First-principles data

Compound; Space group; System; Functional; Remark; Surface formation energy [J/m²]
LaMgRhSi2; I-4m2; (100) slab, 10.3 Å thick layer; HISS; doubtful: it includes the strain energy of another functional's geometry; 1.6
PdV; P4/nmm; (001) slab, 17.8 Å thick layer; BEEF-vdW; -; 1.5
AlAuTa2; P4/mmm; (110) slab, 4.0 Å thick layer; MACE-MPA-0 (machine-learned potential); -; 1.9
AlPtTa; F-43m; (110) slab, 10.6 Å thick layer; GGA-PBEsol; -; 2.6
BaSrPtSi; R3m; (11-20) surface, 6.4 Å film; GGA-PBEsol; -; 0.7
AlNZr2; R-3m; (11-20) slab, 4.8 Å thick layer; PET-OMAD-S (machine-learned potential); -; 2.0
CoIr2Sc3; Cmmm; (010) slab, 6.7 Å thick layer; GGA-PBEsol; -; 2.0
NTiV2; P4/nmm; (100) slab, 7.5 Å thick layer; r2SCAN meta-GGA; -; 2.9
Cs2I3K; P-3m1; (10-10) slab, 13.6 Å thick layer; SevenNet-0 (machine-learned potential); -; 0.1
Hf5N5Ti; C2/m; (100) slab, 9.4 Å thick layer; HSEsol; doubtful: it includes the strain energy of another functional's geometry; 3.2
FeGeRh2; I4/mmm; (100) slab, 7.9 Å thick layer; HSE06 hybrid DFT; doubtful: it includes the strain energy of another functional's geometry; 1.9
MnNi2Zn; Fm-3m; (110) slab, 6.0 Å thick layer; HISS; doubtful: it includes the strain energy of another functional's geometry; 1.6